Computed values

We ran MS-B86bl on Ag2SbTi (P4/mmm) (constrained to the TiCu2Sb lattice) and found that its near-Fermi-level density of states (DOS, window half-width ≈ 0.2 eV) is 0.426 states/eV per atom and its average band velocity magnitude at EF is 4.728 10⁵ m/s.
We ran MVS on InGaTe2 (P4/mmm) (at 3 GPa) and found that its near-Fermi-level density of states (DOS, window half-width ≈ 0.2 eV) is 0.388 states/eV per atom.
We ran DFT-PBEsol on F6FeMg (R-3) (biaxially strained by +1.6% in the (0001) plane) (remark: doubtful: two programs disagree under PBEsol) and found that its near-Fermi-level density of states (DOS, window half-width ≈ 0.2 eV) is 0.547 states/eV per atom and its spin polarization around the Fermi energy is 99.42 %.
When Ca2Cl2MnO2 (I4/mmm) is calculated with DFT (LDA), the near-Fermi-level density of states (DOS, window half-width ≈ 0.2 eV) is 0.334 states/eV per atom, the spin polarization around the Fermi energy is -69.17 % and the highest spin moment of any atom is 3.798 μ_B.
When CuScTi4 (P4/mmm) is calculated with DFT-r2SCAN, the near-Fermi-level density of states (DOS, window half-width ≈ 0.2 eV) is 0.774 states/eV per atom, the unscreened plasma energy averaged over polarisation directions is 2.943 eV, the unscreened plasma energy in the basal plane is 3.106 eV, the intraband plasma frequency ωp (E ∥ c) is 2.586 eV, the ρ × λ (directional average) is 17.43 10⁻¹⁶ Ω m² and the resistivity–mean free path product in the basal plane is 15.31 10⁻¹⁶ Ω m².
We ran r2SCAN+D3(BJ) on HfSe2Te2Ti (Pm) (biaxially strained by +1.5% in the (100) plane, cell otherwise fixed) and found that its near-Fermi-level density of states (DOS, window half-width ≈ 0.2 eV) is 0.281 states/eV per atom, its total energy per atom referenced to zero strain is 4.280 meV per atom and its mean in-plane stress σ∥ (positive = tensile) is 1.726 GPa.
We ran AM05 on BiO2Sr2 (I4/mmm) and found that its near-Fermi-level density of states (DOS, window half-width ≈ 0.2 eV) is 0.598 states/eV per atom.
When VCrIr3Co3 (P-6m2) is calculated with DFT (LDA), the near-Fermi-level density of states (DOS, window half-width ≈ 0.2 eV) is 0.957 states/eV per atom, the highest spin moment of any atom is 0.002 μ_B and the spin polarization around the Fermi energy is -4.39 %.
When Si4Ti2VW (Pmm2) is calculated with MS-PBEl, the near-Fermi-level density of states (DOS, window half-width ≈ 0.2 eV) is 0.534 states/eV per atom.
We ran LDA+SOC on PtSnTi6 (Pm-3) and found that its near-Fermi-level density of states (DOS, window half-width ≈ 0.2 eV) is 1.169 states/eV per atom.
When Cu4HfIr (F-43m) is calculated with DFT-PBEsol, the near-Fermi-level density of states (DOS, window half-width ≈ 0.2 eV) is 0.732 states/eV per atom, the G_VRH is 76.21 GPa, the isotropic Young's modulus in the Voigt–Reuss–Hill (VRH) scheme is 203.4 GPa, the second-order elastic constant C11 is 319.4 GPa, the second-order elastic constant C12 is 147.7 GPa and the second-order elastic constant C44 is 70.39 GPa.
When LaAuSi (P63mc) is calculated with rSCAN (remark: doubtful), the near-Fermi-level density of states (DOS, window half-width ≈ 0.2 eV) is 0.442 states/eV per atom.
When As2AuSb (I-42d) is calculated with WC, the near-Fermi-level density of states (DOS, window half-width ≈ 0.2 eV) is 0.236 states/eV per atom.
When CuNiP (F-43m) is calculated with SOGGA, the near-Fermi-level density of states (DOS, window half-width ≈ 0.2 eV) is 0.552 states/eV per atom, the average band velocity magnitude at EF is 6.644 10⁵ m/s, the G_VRH is 63.54 GPa, the isotropic Young's modulus in the Voigt–Reuss–Hill (VRH) scheme is 170.3 GPa, the second-order elastic constant C11 is 248.2 GPa and the second-order elastic constant C12 is 142.5 GPa.
When ZrMoC (P31m) is calculated with SCAN, the near-Fermi-level density of states (DOS, window half-width ≈ 0.2 eV) is 0.565 states/eV per atom.
We ran DFT (LDA) on Co4NbNi (F-43m) (constrained to the NbRhCo4 lattice) and found that its near-Fermi-level density of states (DOS, window half-width ≈ 0.2 eV) is 1.855 states/eV per atom, its spin polarization around the Fermi energy is -65.15 % and its highest spin moment of any atom is 0.886 μ_B.
We ran DFT-r2SCAN on Au2NiSi (I4/mmm) and found that its near-Fermi-level density of states (DOS, window half-width ≈ 0.2 eV) is 0.513 states/eV per atom and its average band velocity magnitude at EF is 6.038 10⁵ m/s.
When AuPd3 (I4/mmm) (under 8 GPa) is calculated with DFT-HSE06, the near-Fermi-level density of states (DOS, window half-width ≈ 0.2 eV) is 0.895 states/eV per atom and the average band velocity magnitude at EF is 4.162 10⁵ m/s.
We ran DFT-PBEsol on CNZr4 (Cmmm) (biaxially strained by +2% in the (010) plane) and found that its near-Fermi-level density of states (DOS, window half-width ≈ 0.2 eV) is 0.623 states/eV per atom, its total energy per atom referenced to zero strain is 14.19 meV per atom and its mean in-plane stress σ∥ (positive = tensile) is 6.825 GPa.
When LaY2Sn (P4mm) is calculated with DFT (LDA), the near-Fermi-level density of states (DOS, window half-width ≈ 0.2 eV) is 1.094 states/eV per atom and the average band velocity magnitude at EF is 2.864 10⁵ m/s.
We ran mBEEF on Ga4AlPSb4 (R3m) and found that its near-Fermi-level density of states (DOS, window half-width ≈ 0.2 eV) is 0.033 states/eV per atom.
We ran DFT-PBEsol on AuCoP (P4/nmm) (constrained to the RhCoP lattice) and found that its near-Fermi-level density of states (DOS, window half-width ≈ 0.2 eV) is 0.758 states/eV per atom.
We ran DFT-r2SCAN on SrAu3 (R-3m) (on the lattice of SrZn3) and found that its near-Fermi-level density of states (DOS, window half-width ≈ 0.2 eV) is 0.223 states/eV per atom, its average band velocity magnitude at EF is 8.151 10⁵ m/s, its unscreened plasma energy averaged over polarisation directions is 4.433 eV, its unscreened plasma energy in the basal plane is 5.067 eV, its intraband plasma frequency ωp (E ∥ c) is 2.754 eV and its ρ × λ (directional average) is 23.16 10⁻¹⁶ Ω m².
We ran DFT-r2SCAN on Cu2Zn3 (P-3m1) and found that its near-Fermi-level density of states (DOS, window half-width ≈ 0.2 eV) is 0.338 states/eV per atom, its unscreened plasma energy averaged over polarisation directions is 8.504 eV, its unscreened plasma energy in the basal plane is 8.639 eV, its intraband plasma frequency ωp (E ∥ c) is 8.227 eV, its ρ × λ (directional average) is 7.572 10⁻¹⁶ Ω m² and its resistivity–mean free path product in the basal plane is 7.556 10⁻¹⁶ Ω m².
We ran vdW-DF2 on NiPdZn2 (P4/mmm) (remark: doubtful) and found that its near-Fermi-level density of states (DOS, window half-width ≈ 0.2 eV) is 0.339 states/eV per atom and its average band velocity magnitude at EF is 6.597 10⁵ m/s.
We ran HISS on Mo6NbTa (P4/mmm) and found that its near-Fermi-level density of states (DOS, window half-width ≈ 0.2 eV) is 0.344 states/eV per atom.
We ran DFT-r2SCAN on BaLa2Ni (R3m) and found that its near-Fermi-level density of states (DOS, window half-width ≈ 0.2 eV) is 1.271 states/eV per atom and its average band velocity magnitude at EF is 1.909 10⁵ m/s.
When Cd2Ir3Zr2 (R-3m) (uniaxially strained by +2.4% along [1-100], zero transverse strain) is calculated with HSEsol, the near-Fermi-level density of states (DOS, window half-width ≈ 0.2 eV) is 0.396 states/eV per atom, the total energy per atom referenced to zero strain is 8.711 meV per atom and the uniaxial stress (+ tensile, − compressive) is 6.048 GPa.
We ran DFT (LDA) on Al2BaGa2 (I4/mmm) (constrained to the BaAl2Sn2 lattice) and found that its near-Fermi-level density of states (DOS, window half-width ≈ 0.2 eV) is 0.453 states/eV per atom.
When Ag3Se4Ti (P-43m) is calculated with DFT-r2SCAN, the near-Fermi-level density of states (DOS, window half-width ≈ 0.2 eV) is 0.667 states/eV per atom.
We ran DFT (LDA) on Ag3Pt4Zn (I4/mmm) (constrained to the Mg3Pt4Zn lattice) and found that its near-Fermi-level density of states (DOS, window half-width ≈ 0.2 eV) is 0.518 states/eV per atom.
We ran DFT-r2SCAN on AgCaCu (P4/nmm) and found that its near-Fermi-level density of states (DOS, window half-width ≈ 0.2 eV) is 0.407 states/eV per atom, its unscreened plasma energy averaged over polarisation directions is 4.351 eV, its unscreened plasma energy in the basal plane is 4.965 eV, its intraband plasma frequency ωp (E ∥ c) is 2.737 eV, its ρ × λ (directional average) is 18.94 10⁻¹⁶ Ω m² and its resistivity–mean free path product in the basal plane is 15.00 10⁻¹⁶ Ω m².